DFT results

According to PBEsol, Sc (R-3m, no. 166) (under biaxial strain of +2% in the (0001) plane) has a strain along the (0001) plane normal of -1.131 %.